crystal & system & functional & remark & adsorbate-induced VL shift vs. the surface before adsorption [eV] \\
\hline
HfO₂(1̄11) (monoclinic, hydroxylated, 2.3 terminal OH + 2.3 bridging OH + 2.3 H₂O per nm²) & intact adsorbed HCOOH, adsorption density 0.76 nm⁻² & r2SCAN on r2SCAN+rVV10 geometries & at best metastable, as a reacted form is lower & -0.20 \\
clean β-Si₃N₄(101̄0) slab & intact adsorbed CO, adsorption density 0.76 nm⁻² & r2SCAN on r2SCAN+rVV10 geometries & a bond of the surface opens & 0.35 \\
amorphous SiO2 with 2.1 OSiMe3 and 2.1 OH per nm² & reacted O3 (turned into CH3O3 (with CH3 from the slab, on Si)), coverage 0.69 per nm² & r2SCAN on r2SCAN+rVV10 geometries & one small patch, and a learned potential made the glass; the surface is metastable, as it has a lower form; other products may be lower & 0.34 \\